Q: What does r²SCAN + T-matrix and Boltzmann transport give for interstitial Ti in wurtzite AlN [P63mc] (charge +2, 2 unpaired electrons, no free-carrier scattering, 1e20 defects/cm³, averaged over directions) (remark: this method missed its lab check on dopants that give free carriers; the defect's scattering is probably a little low; leaves out scattering by the defect's spin or reorientation)?
A: The 200 K lattice thermal conductivity is 231 W/m·K, the 400 K lattice thermal conductivity is 116 W/m·K and the 600 K lattice thermal conductivity is 82.0 W/m·K.

Task: estimate the r²SCAN + T-matrix and Boltzmann transport result for a substitutional Ni impurity at the In site (Ni(In)) in InP (charge -1, 2 unpaired electrons, no free-carrier scattering, 1e20 defects/cm³) (remark: this method missed its lab check on dopants that give free carriers; the defect's scattering is probably a little low; leaves out scattering by the defect's spin or reorientation).
Answer: 200 K lattice thermal conductivity 22.8 W/m·K, 400 K lattice thermal conductivity 14.3 W/m·K and 600 K lattice thermal conductivity 10.6 W/m·K

Task: estimate the PBEsol (partly with r²SCAN force constants) + T-matrix and Boltzmann transport result for a substitutional Cr impurity at the In site (Cr(In)) in c-In2O3 (C2-symmetric In site, neutral, 3 unpaired electrons, 1e20 defects/cm³) (remark: the same calculation in r2SCAN missed its lab check; leaves out scattering by the defect's spin or reorientation; sensitive to a small gap between the defect's levels).
Answer: 200 K lattice thermal conductivity 20.5 W/m·K, 400 K lattice thermal conductivity 8.90 W/m·K and 600 K lattice thermal conductivity 5.95 W/m·K

Task: estimate the r²SCAN + T-matrix and Boltzmann transport result for Sb on Mg's site in MgO [Fm-3m] (charge -1, no free-carrier scattering, 1e20 defects/cm³) (remark: this method missed its lab check on dopants that give free carriers; the defect's scattering is probably a little low; may not be converged in the phonon mesh).
Answer: 200 K lattice thermal conductivity 28.1 W/m·K, 400 K lattice thermal conductivity 20.8 W/m·K and 600 K lattice thermal conductivity 15.4 W/m·K

Task: estimate the PBEsol (partly with r²SCAN force constants) + T-matrix and Boltzmann transport result for interstitial Cr (Cr(i)) in Ge (charge +1, 5 unpaired electrons, no free-carrier scattering, 1e20 defects/cm³) (remark: the same calculation in r2SCAN missed its lab check on dopants that give free carriers; leaves out scattering by the defect's spin or reorientation; the host's gap nearly or wholly closes in this functional; rough, as an atom is too loosely held to be harmonic; sensitive to a small gap between the defect's levels).
Answer: 200 K lattice thermal conductivity 37.0 W/m·K, 400 K lattice thermal conductivity 21.4 W/m·K and 600 K lattice thermal conductivity 15.0 W/m·K

Task: estimate the HSE06 (partly with r²SCAN force constants) + T-matrix and Boltzmann transport result for a substitutional Pt impurity at the Al site (Pt(Al)) in alpha-Al2O3 [R-3c] (charge -3, Pt relaxed off the site, no free-carrier scattering, 1e20 defects/cm³, averaged over directions) (remark: the same calculation in r2SCAN missed its lab check on dopants that give free carriers; the defect's scattering is probably a little low; may not be converged in the phonon mesh).
Answer: 200 K lattice thermal conductivity 25.9 W/m·K, 400 K lattice thermal conductivity 15.8 W/m·K and 600 K lattice thermal conductivity 11.8 W/m·K

Task: estimate the r²SCAN + T-matrix and Boltzmann transport result for Co on Zn's site in ZnInGaO4 [R3m] (ordered model, charge +1, 4 unpaired electrons, no free-carrier scattering, 1e20 defects/cm³, averaged over directions) (remark: this method missed its lab check on dopants that give free carriers; the defect's scattering is probably a little low; leaves out scattering by the defect's spin or reorientation; the change in the bonds probably reaches beyond the atoms calculated; the real, disordered material conducts heat much less well).
Answer: 200 K lattice thermal conductivity 37.8 W/m·K, 400 K lattice thermal conductivity 15.9 W/m·K and 600 K lattice thermal conductivity 10.0 W/m·K

Q: What does HSE06 (partly with r²SCAN force constants) + T-matrix and Boltzmann transport give for interstitial Ta (Ta(i)) in 4H-SiC (4H polytype, charge +3, no free-carrier scattering, 1e20 defects/cm³, averaged over directions) (remark: the same calculation in r2SCAN missed its lab check on dopants that give free carriers; the defect's scattering is probably a little low; from a small supercell, whose images affect the defect strongly)?
A: The 200 K lattice thermal conductivity is 141 W/m·K, the 400 K lattice thermal conductivity is 83.1 W/m·K and the 600 K lattice thermal conductivity is 63.9 W/m·K.

Task: estimate the r²SCAN + T-matrix and Boltzmann transport result for B on Si's site in beta-Si3N4 [P63/m] (neutral, 1 unpaired electron, 1e20 defects/cm³, averaged over directions) (remark: this method missed its lab check; leaves out scattering by the defect's spin or reorientation; this method makes the pure crystal's conductivity far too high).
Answer: 200 K lattice thermal conductivity 247 W/m·K, 400 K lattice thermal conductivity 108 W/m·K and 600 K lattice thermal conductivity 68.9 W/m·K

Task: estimate the r²SCAN + T-matrix and Boltzmann transport result for N on Sb's site in AlSb [F-43m] (charge -1, 1 unpaired electron, no free-carrier scattering, 1e20 defects/cm³) (remark: this method missed its lab check on dopants that give free carriers; the defect's scattering is probably a little low; leaves out scattering by the defect's spin or reorientation).
Answer: 200 K lattice thermal conductivity 31.5 W/m·K, 400 K lattice thermal conductivity 18.9 W/m·K and 600 K lattice thermal conductivity 13.9 W/m·K

Q: What does HSE06 (partly with r²SCAN force constants) + T-matrix and Boltzmann transport give for a substitutional Sb impurity at the Zn site (Sb(Zn)) in ZnO (charge +2, 1 unpaired electron, no free-carrier scattering, 1e20 defects/cm³, averaged over directions) (remark: the same calculation in r2SCAN missed its lab check on dopants that give free carriers; the defect's scattering is probably a little low; leaves out scattering by the defect's spin or reorientation)?
A: The 200 K lattice thermal conductivity is 25.6 W/m·K, the 400 K lattice thermal conductivity is 16.6 W/m·K and the 600 K lattice thermal conductivity is 12.1 W/m·K.

Task: estimate the HSE06 (partly with r²SCAN force constants) + T-matrix and Boltzmann transport result for interstitial F (F(i)) in AlAs (charge -1, no free-carrier scattering, 1e20 defects/cm³) (remark: the same calculation in r2SCAN missed its lab check on dopants that give free carriers; the defect's scattering is probably a little low).
Answer: 200 K lattice thermal conductivity 62.2 W/m·K, 400 K lattice thermal conductivity 35.3 W/m·K and 600 K lattice thermal conductivity 25.1 W/m·K

Q: What does PBEsol (partly with r²SCAN force constants) + T-matrix and Boltzmann transport give for a substitutional vanadium impurity at the In site in InN (charge +2, no free-carrier scattering, 1e20 defects/cm³, averaged over directions) (remark: the same calculation in r2SCAN missed its lab check on dopants that give free carriers; the defect's scattering is probably a little low; the change in the bonds probably reaches beyond the atoms calculated; from a small supercell, whose images affect the defect strongly; the host's gap nearly or wholly closes in this functional)?
A: The 200 K lattice thermal conductivity is 81.6 W/m·K, the 400 K lattice thermal conductivity is 42.9 W/m·K and the 600 K lattice thermal conductivity is 29.6 W/m·K.